First-principles data

Fe3Hf (space group P3m1) by r2SCAN => largest atomic moment 3.13 μB, magnetisation 1.33 T, size of the spin polarisation at Fermi level 2 %, lead of parallel spins over the best other order 66 meV per magnetic atom
MgN2Ti (space group Pnma) by HSE06 => theoretical least direct gap 1.65 eV